Computed values

The (101) surface of AgZn2GaSe4 (I-42m) (ending in half a plane of Ag over Se, from the bulk band edges) was studied in DFT-HSE06, where its ionization energy equals 6.05 eV. Within DFT-HSE06, the (110) surface of TmPO4 (I41/amd) (ending in 2 O over TmP, from the bulk band edges) (remark: 4f levels left out) is found to have an ionization energy of 9.18 eV. Within DFT-HSE06, a (001)-oriented surface of TeSeO (#11) (terminated by Se over Te, from the bulk band edges) is found to have an ionization energy of 6.27 eV. A (110)-oriented surface of Cu2In2Te3S (#5) (terminated by Cu over Te, from the bulk band edges) was studied in DFT-HSE06, where its ionization energy equals 5.37 eV. Within DFT-HSE06, a (112)-oriented surface of Cu2HgSiSe4 (#121) (terminated by 2 Se over Se, from the bulk band edges) is found to have an ionization energy of 5.80 eV. A (011)-oriented surface of V2O3 (#45) (terminated by VO2 over V2O2, from the bulk band edges) was studied in DFT-HSE06, where its ionization energy equals 5.10 eV. A (110)-oriented surface of Cu2Ga2Te3Se (#5) (terminated by Te over Ga, from the bulk band edges) was studied in r²SCAN+rVV10, where its ionization energy equals 4.83 eV. Within DFT-HSE06, the (100) surface of YSe2 (P21/c) (ending in Se over Y, from the bulk band edges) is found to have an ionization energy of 5.48 eV.